DFT results

| compound | symmetry | system | method | orientationally averaged lattice thermal conductivity κ$_{lat}$ with boundary scattering in 20 nm grains and the mass of one element changed (r²SCAN-BTE, T = 300 K) [W/(m K)] |
|---|---|---|---|---|
| FeSi-type OsSi | - | temperature: 300, grain: 20, mass of: Os, mass: 101.1 | Boltzmann equation in r2SCAN, with Os's mass set to 101.1 | 6.49 |
| chalcopyrite CuAlTe$_2$ | - | temperature: 300, grain: 20, mass of: Al, mass: 69.7 | Boltzmann equation in r2SCAN, with Al's mass set to 69.7 | 2.23 |
| wolframite-type MgWO4 | P2/c | temperature: 300, grain: 20, mass of: Mg, mass: 114.8 | Boltzmann equation in r2SCAN, with Mg's mass set to 114.8 | 3.41 |